At the HSE06 level, orthorhombic MnPd4Cu2Ni2 intermetallic (Imm2) shows a density of states within about 0.4 eV of the Fermi level of 0.249 states/eV per atom, a spin polarisation near the Fermi level of -14.57 % and a largest spin moment on one atom of 4.183 μB.

At the PBEsol level, S substituting for Te (site 1 of 2) in Y8GeAs3Te4 (R-3m) (1 in 8) shows a density of states within about 0.4 eV of the Fermi level of 0.318 states/eV per atom.

At the LDA level, Pt_Co in orthorhombic plutonium cobalt silicide (PuCo2Si2) (Fmmm) (substituted fraction x = 1/12) shows a density of states within about 0.4 eV of the Fermi level of 1.747 states/eV per atom, a net spin moment of the cell of 0.000 μB and a largest spin moment on one atom of 4.619 μB.

At the r²SCAN level, neutral Pd_Ga in tetragonal PdGa4Al intermetallic (I4/mcm) (24-site supercell) shows a density of states within about 0.4 eV of the Fermi level of 0.303 states/eV per atom.

According to HSE12s, cubic tungsten iridium oxide (WIrO6) (Fm-3m) has a density of states within about 0.4 eV of the Fermi level of 0.472 states/eV per atom.

At the r²SCAN level, Sn2GeSe4 (C2/m) shows a density of states within about 0.4 eV of the Fermi level of 0.341 states/eV per atom, a shear modulus (Hill average) of 18.38 GPa, a Young's modulus (Hill average) of 48.82 GPa, a highest zone-centre vibration of the computed cell of 202.5 cm⁻¹, a Poisson's ratio (Hill average) of 0.328 and a longitudinal speed of sound in a polycrystal of 3.550 km/s.

At the r²SCAN level, ZrWTa2C4 (P-1) shows a density of states within about 0.4 eV of the Fermi level of 0.344 states/eV per atom.

According to PBEsol, neutral In_Pd (next to 6 In and 3 U) in trigonal UPdIn intermetallic (P31m) (27-site supercell) has a density of states within about 0.4 eV of the Fermi level of 2.240 states/eV per atom, a spin polarisation near the Fermi level of 75.77 %, a net spin moment of the cell of 22.08 μB and a largest spin moment on one atom of 2.179 μB.

At the PBEsol level, neutral N_i in cubic CsO6Te2 (Fd-3m) (36-site supercell) shows a density of states within about 0.4 eV of the Fermi level of 0.089 states/eV per atom.

At the PBEsol level, tetragonal LaY2Pd9 intermetallic (P4/mmm) shows a density of states within about 0.4 eV of the Fermi level of 0.542 states/eV per atom.

According to r2SCAN-L, Se_S (site 4 of 5) in trigonal Mo3S5Te3Zr (P3m1) (substituted fraction x = 1/20) has a density of states within about 0.4 eV of the Fermi level of 0.227 states/eV per atom, a spin polarisation near the Fermi level of 23.80 %, a net spin moment of the cell of 3.189 μB and a largest spin moment on one atom of 0.397 μB.

According to optB88-vdW, Na_Ca in tetragonal CaFeNP (P4/nmm) (substituted fraction x = 1/8) has a density of states within about 0.4 eV of the Fermi level of 0.338 states/eV per atom.

According to HSE06, a neutral Ge vacancy (6-fold site) in LaRuGe3 (I4mm) (25-atom cell) has a density of states within about 0.4 eV of the Fermi level of 0.365 states/eV per atom.

At the r²SCAN level, neutral Ag_S (6-fold site) in rhombohedral silver gallium bismuth sulfide (Ag3GaBi3S8) (R-3m) (30-site supercell) shows a density of states within about 0.4 eV of the Fermi level of 0.220 states/eV per atom.

At the vdW-DF level, ZrIn2Al (I4/mmm) shows a density of states within about 0.4 eV of the Fermi level of 0.360 states/eV per atom.

According to HSE06, Lu_Nb in cubic Nb (columbium) (Im-3m) (substituted fraction x = 1/32) has a density of states within about 0.4 eV of the Fermi level of 1.155 states/eV per atom.